Calculated properties

sinoite (Si2N2O), chromium substituting for silicon, charge +1, spin 1/2, about C1 symmetry, nucleus: Si with 1 O at 1.61 Å and 3 N at 1.70 to 1.77 Å, 3.0 Å from the atom with the most spin | r²SCAN on HSE06 geometries | Voronoi spin population of the atom 0.009 electrons